Computed values

Crystal & Space group & System & Theory & Remark & Result \\
\hline
O substituting for N at the 180° domain wall on (10$\bar{1}$0) in wurtzite GaN & - & zigzag-type IDB*, defect charge state +1, defect coverage of one per 99 Å² of wall, planar wall displacement & HSE06 on r2SCAN+rVV10 geometries & not checked against measurements; the path didn't fully converge; uncorrected for its images' field, which can attract the wall & ΔE‡ of the domain-wall step through the defect, easier direction 3.127 eV; energy barrier for the domain wall to step through the defect in the harder direction 3.408 eV; largest overall uphill energy for the domain wall to get past the defect, easier of the two directions 3.628 eV; overall energy barrier for the domain wall to pass the defect, harder direction 3.636 eV \\
dissociation of adsorbed CH$_2$CHC(O)CHCCHC into adsorbed CHCHC(O)CHCCHC and H on Ru(0001) & - & - & r2SCAN+rVV10//rev-vdW-DF2 & not checked against measurements & reaction energy at infinite separation of the adsorbed species -0.30 eV \\
α-cristobalite SiO$_2$(101) surface with 4.9 single silanol groups per nm² & - & O atom (in Cl3H2HfO3Zr; bonded to Zr and Hf) of the adsorbed product of the step Hf-O-H* + ZrCl4 → Hf-O-ZrCl3* + HCl (earlier: HfCl4 binds at O-H and loses Cl as HCl, then H2O replaces the grafted group's Cl with OH, releasing HCl (three times)), θ = 0.61 nm⁻² & r2SCAN on r2SCAN+rVV10 geometries & the product may have lower forms & ground-state Bader charge of O -1.21 e; final-state partial charge on O from Bader analysis, including the charge of the core hole -0.73 e; adsorbate's uptake of Bader electrons in response to core ionisation (overstates the charge transfer) 0.14 \\
a-InGaZnO$_4$ model prepared by cooling at 270 K/ps & - & Ga atom (bonded to 6 O; 3.51 Å from the defect) at an O vacancy holding one H (charge +1; as H on metal; the missing O was bonded to 2 In and 2 Zn; nearest metals Zn at 1.8 Å, Zn at 1.8 Å, In at 2.6 Å, In at 2.7 Å and Ga at 2.8 Å) & r2SCAN & not checked against measurements; a learned potential made the glass; without the cell's charged background, about 0.2 eV higher per unit of positive charge; with the core hole its sign may differ & Ga 1s BE shift (initial state only) vs. mean Ga BE of the defect-free film -0.37 eV; initial-state Ga 1s core-level shift (CLS) from the same atom's binding energy in the pristine structure 0.15 eV \\
c-Si & - & substitutional Ir, charge state q = 0, spin S = 1/2 & HSE06 (partly with r2SCAN force constants) + T-matrix and Boltzmann transport & the same calculation in r2SCAN missed its lab check; leaves out scattering by the defect's spin or reorientation; rough, as its electronic state depends on the k-points & k$_L$ (300 K, defect conc. 1e17 cm⁻³) 169 W/mK; κ$_L$ at room temperature with 1 × 10¹⁸ defects/cm³ 150 W/mK; phonon contribution to the thermal conductivity at room temperature with 1 × 10¹⁹ defects per cm³ 104 W/mK; lattice thermal conductivity at room temperature for a defect concentration of 1 × 10²⁰ cm⁻³ 44.4 W/mK \\
clean W(110) surface & - & methoxo(methyl)bis(methylcyclopentadienyl)hafnium adsorbed on a full inhibitor layer of ethanol (bound by EtOH → C2H5O* + ½ H2; 6.7 per nm²), slab cell with a surface area of 1.48 nm² & transition-state theory on optB88-vdW//r2SCAN+rVV10 & not checked against measurements; with estimated vibrations & Arrhenius desorption activation energy of the intact molecule at 250 °C 0.84 eV; 150 °C rate constant for desorption as the intact molecule, as log10(k/s⁻¹) 8.7; 250 °C rate constant for desorption as the intact molecule, as log10(k/s⁻¹) 10.7; 350 °C rate constant for desorption as the intact molecule, as log10(k/s⁻¹) 12.0 \\
Pca2_1 Hf$_{0.5}$Zr$_{0.5}$O$_2$:(Gd,Ti) with 6.25% Gd and 3.12% Ti on the cation sublattice and 1.56% charge-compensating V_O on the O sublattice & - & 0 GPa, one Zr$_{15}$Hf$_{14}$Gd$_2$TiO$_{63}$ quasirandom supercell, spatially uniform +P to −P switching, tetragonal pathway & r2SCAN+rVV10 & not checked against measurements & polarization reversal barrier 31.7 meV per formula unit; ΔE between final and initial polarization states, E$_{final}$ − E$_{initial}$, with dopants kept on their original sites 3.1 meV per formula unit; half of the polarisation reversal 2P_s along the c-axis 48.0 μC/cm² \\
surface step Al(C$_2$H$_5$)$_3$F* + TiF$_3$* → Al(C$_2$H$_5$)$_2$F* + Ti(C$_2$H$_5$)F$_3$* on the aluminum-terminated (110) face of Al$_3$Ti & - & - & harmonic transition-state theory on r2SCAN+rVV10//rev-vdW-DF2 & the same calculation in rev-vdW-DF2 missed its lab check on barriers; no saddle was found on the path & base-10 logarithm of the per-site reverse rate constant in s⁻¹ at 300 °C and unit coverages 4.7 \\
AlH + H$_2$O dissociation channel of the isolated AlH(OH$_2$) molecule & - & - & ωB97M-V//ωB97X-D3(BJ) & not checked against measurements; a structure keeps a stray imaginary mode & bond dissociation energy (BDE) at 0 K 0.36 eV \\
gas-phase dissociative ionization e⁻ + AlCp → Al + Cp⁺ + 2 e⁻ & - & - & ωB97M-V//ωB97X-D3(BJ) & not checked against measurements & thermochemical threshold E$_{th}$(0 K) 12.42 eV \\
bixbyite In$_2$O$_3$ & Ia$\bar{3}$, no. 206 & Li at the In position, In position of site symmetry C2, defect charge -2, electron-phonon scattering not included & PBEsol (partly with r2SCAN force constants) + T-matrix and Boltzmann transport & the same calculation in r2SCAN missed its lab check on dopants that give free carriers; the defect's scattering is probably a little low; the change in the bonds probably reaches beyond the atoms calculated; rough, as an atom is too loosely held to be harmonic & k$_L$ (300 K, defect conc. 1e17 cm⁻³) 12.8 W/mK; κ$_L$ at room temperature with 1 × 10¹⁸ defects/cm³ 12.8 W/mK; phonon contribution to the thermal conductivity at room temperature with 1 × 10¹⁹ defects per cm³ 12.5 W/mK; lattice thermal conductivity at room temperature for a defect concentration of 1 × 10²⁰ cm⁻³ 10.7 W/mK; lattice thermal conductivity (LTC) with 1 × 10^21 defects/cm^3 at room temperature 6.17 W/mK \\
gaseous W(CO)4(CNMe) & - & name: tetracarbonyl(methyl isocyanide)tungsten & ωB97X-D3(BJ) & - & ZPVE 2.206 eV \\
the product complex of the gas-phase protolysis Pt(MeCp)(CH3)3 + HI → Pt(CH3)3I + MeCpH & - & singlet; MeCpH: 1-methylcyclopentadiene & PW6B95-D3(BJ)//ωB97X-D3(BJ) & not checked against measurements & H − H(separated reactants) at 298 K -53.5 kJ/mol \\
clean anatase TiO$_2$(101) surface & - & ordered monolayer of the phosphonic acid C12H11O3P (R-PO(OH)2 → RPO3H* + H*, R = biphenyl-4-yl, H* on a surface anion) & r2SCAN+rVV10 on rev-vdW-DF2 geometries & this kind of calculation missed its lab check; at one density or more, not every molecule is bonded to the surface; at one density or more, protons moved, so the layer isn't quite the equation's product & grafting density giving the lowest per-molecule energy (of 2.58, 3.45 and 5.17) 3.45 molecules/nm² \\
amorphous In-Ga-Zn-O (In:Ga:Zn = 2:2:1) & - & O atom (neighbours Ga at 1.83 Å (which has 4 O), In at 2.03 Å (5 O), In at 2.26 Å (5 O); 2.41 Å from the defect) at interstitial H (charge -1; as H on metal; nearest metals Ga at 1.8 Å, In at 1.9 Å, Ga at 2.8 Å, In at 3.1 Å and In at 3.3 Å) & HSE06 ΔSCF on r2SCAN geometries & not checked against measurements; a learned potential made the glass; usually not the lowest form at this charge; without the cell's charged background, about 0.2 eV higher per unit of positive charge & O 1s BE shift vs. mean O BE of the defect-free film -0.93 eV \\
reaction Al(Me-amd)* → Al* + Me-amd* on Al-terminated θ-CuAl2(001) & - & Me-amd: N,N'-dimethylacetamidinate & RPBE//rev-vdW-DF2 & this method puts whole depositions too far uphill & reaction energy at infinite separation of the adsorbed species -0.81 eV \\
GeH$_4$/chlorinated m-HfO$_2$($\bar{1}$11) with 2.3 terminal + 6.9 bridging Cl nm⁻² & - & molecular adsorption, coverage 0.76 nm⁻² & r2SCAN+rVV10 & - & deformation energy of the substrate 0.00 eV; deformation energy of the adsorbate 0.00 eV; adsorbate-surface interaction energy E$_{int}$ at the adsorbed geometry -0.19 eV; dispersion component of the adsorption energy from the nonlocal correlation functional -0.13 eV; ΔZPVE upon adsorption 0.02 eV; highest harmonic wavenumber of the adsorbate 2180 cm⁻¹ \\
gas-phase reaction Bi(tBu)3 → BiH(tBu)2 + Me2C=CH2 & - & - & CCSD(T)//PBE0-D3(BJ) & not checked against measurements & 298 K reaction enthalpy 77.5 kJ/mol \\
the gas-phase dissociative electron attachment e⁻ + InH3(OMe2) → InH3⁻ + Me2O & - & - & B2GP-PLYP-D3(BJ)//ωB97X-D3(BJ) & not checked against measurements & thermochemical threshold E$_{th}$(0 K) 0.13 eV \\
orthorhombic Ba$_3$Ge$_5$ (barium germanide) & Cmcm, no. 63 & relaxed using the r2SCAN functional, b the shortest axis and c the longest & PBEsol + Boltzmann transport with a constant mean free path & the same calculation in r2SCAN missed its lab check; a component's sign depends on the scattering that is assumed & ordinary Hall effect (OHE) coefficient in a weak a-axis magnetic field at 295 K (negative for electrons) 2.75 ×10⁻¹⁰ m³/C; ordinary R$_H$ (B ∥ b, B → 0, 295 K) 4.47 ×10⁻¹⁰ m³/C; normal Hall coefficient at 295 K in a weak magnetic field parallel to c (negative for n-type conduction) 0.763 ×10⁻¹⁰ m³/C; orientationally averaged weak-field ordinary Hall coefficient at 295 K 2.66 ×10⁻¹⁰ m³/C \\
beta-Ga2O3 & C2/m & F on O's site next to N on O's site, charge +1, spin 1/2, on the O site with 3 Ga at a mean 1.91 Å and the O site with 3 Ga at a mean 1.87 Å, about C1 symmetry, nucleus: Ga with 1 N at 1.93 Å and 4 O at 1.94 to 2.08 Å, 1.93 Å from the atom with the most spin & PBEsol on HSE06 geometries & - & ∫(ρ↑ − ρ↓) dV over the atom's Voronoi cell -0.002 electrons \\
β polymorph of Ga$_2$O$_3$ (C2/m) with 9.5×10²⁰ hydrogen atoms per cm³ in place of 1.67% of its oxygen atoms & - & ordered array of neutral impurities, 3 nearest-neighbor Ga of which 1 tetrahedral, pure host's r2SCAN lattice, local symmetry C$_s$, spin-orbit coupling neglected & r2SCAN & the same calculation in HSE06 missed its lab check; another form is close in energy, and other methods may prefer it & calculated bandgap shift upon doping, measured between the host-like band edges 0.128 eV \\
amorphous In-Ga-Zn-O (In:Ga:Zn = 1:3:2) & - & O atom (neighbours Ga at 1.86 Å (which has 4 O), Ga at 1.87 Å (4 O), Zn at 2.16 Å (4 O), Zn at 2.33 Å (4 O)), defect-free, quenched sample 2, rearranged to a lower-energy structure, broadened by 1 eV, energy axis aligned to the experimental ZnO peak & r2SCAN with a full core hole & not checked against measurements; a learned potential made the glass & cross section at the 1st of 3 maxima in the O K-edge NEXAFS spectrum 1.28 Mb; O K-edge XAS intensity at the top of peak 2 of 3 (as a cross section) 1.15 Mb; photoabsorption cross-section σ at the 3rd of 3 O K-edge peaks 0.38 Mb \\
orthorhombic Ni-Al compound Ni$_5$Al$_3$ & Cmmm, no. 65 & Ni vacancy, Ni 2a site, a < b & r2SCAN + defect scattering theory & not checked against measurements & orientationally averaged specific residual resistivity (dilute limit) 13.6 μΩ cm per at.%; residual resistivity increase per at.% of defects along [100], dilute limit 12.2 μΩ cm per at.%; residual resistivity increase per at.% of defects along [010], dilute limit 15.1 μΩ cm per at.%; specific residual resistivity along the c axis (dilute limit) 13.6 μΩ cm per at.% \\